Calculated properties

Calculations on a surface Ru atom (bonded to 9 Ru, and to 2 C of the adsorbate; 0.1 Å above the adsorbate-free surface's top heavy atom; one of 2 alike) beside intact adsorbed thiophene on bare Ru(0001) surface (coverage 0.99 × 10¹⁴ cm⁻²) with r2SCAN+rVV10 (remark: at best metastable, as a reacted form is lower) yield a minimum Ru–Ru bond length of 2.67 Å, an upper end of the Ru–Ru bond-length range of 2.75 Å, a minimum Ru–C bond distance to the adsorbed species of 2.14 Å and a Ru-C bond length to adsorbate (max) of 2.26 Å.